First-principles data

We ran LDA on r2SCAN+rVV10 geometries on a free-standing ZrO2 slab (parent phase: polar orthorhombic Pca21, orientation: (100), cation layers: 8) (polar c axis, coverage of 2 H2O per 26 Å² on each face) (remark: not checked against measurements; sensitive to the arrangement of H) and found that its size of the vacuum-level shift from one face to the other is 0.00 eV.